DFT results

Task: estimate the rev-vdW-DF2 result for decomposition of adsorbed CCHC to adsorbed CHC and adsorbed atomic carbon on the Ni(111) surface.
Answer: C···C distance in the TS, breaking bond 2.03 Å, imaginary frequency of the transition state (magnitude, rigid slab) 194 cm-1, net QTAIM charge on the adsorbate in the transition state -0.96 e and zero-point vibrational energy correction to the forward reaction barrier -0.07 eV

Q: What does rev-vdW-DF2 give for decomposition of adsorbed CCCCC to adsorbed CCCC and adsorbed atomic carbon on the Ru(10-15) surface?
A: The C···C distance in the TS, breaking bond is 1.96 Å, the imaginary frequency of the transition state (magnitude, rigid slab) is 420 cm-1, the net QTAIM charge on the adsorbate in the transition state is -1.86 e and the zero-point vibrational energy correction to the forward reaction barrier is -0.05 eV.

Q: What does rev-vdW-DF2 give for decomposition of adsorbed CCHCHCHCC to adsorbed CCHCHCHC and adsorbed atomic carbon on the Rh(211) surface?
A: The C···C distance in the TS, breaking bond is 1.97 Å, the imaginary frequency of the transition state (magnitude, rigid slab) is 524 cm-1, the net QTAIM charge on the adsorbate in the transition state is -0.95 e and the zero-point vibrational energy correction to the forward reaction barrier is -0.06 eV.

Q: What does rev-vdW-DF2 give for CCHCO* → CHC* + CO* on Ir(111)?
A: The C···C distance in the TS, breaking bond is 2.06 Å, the imaginary frequency of the transition state (magnitude, rigid slab) is 592 cm-1, the net QTAIM charge on the adsorbate in the transition state is -0.52 e and the zero-point vibrational energy correction to the forward reaction barrier is -0.09 eV.